Computed values

isolated slab with 5 metal-atom layers built from bulk P21/c Hf0.5Zr0.5O2 in the (111) orientation, Hf and Zr in alternate planes, at -1.5% biaxial strain, bare by r2SCAN+rVV10 (remark: not checked against measurements) -> in-plane stress along the 7.18 Å cell edge in the bulk crystal at the same strain (tensile positive) -6.36 GPa, in-plane stress perpendicular to the 7.18 Å cell edge in the bulk crystal at the same strain (tensile positive) -4.02 GPa, σ_12 magnitude for bulk material strained to match the film (axis 1 along the 7.18 Å cell edge, axis 2 in-plane) 1.05 GPa, surface stress along the 7.18 Å cell edge (tensile positive) 4.88 N/m, surface stress f_⊥ (perpendicular to the 7.18 Å cell edge, positive for tension) 1.53 N/m, absolute value of the shear surface stress τ_xy with x parallel to the 7.18 Å lattice vector 1.71 N/m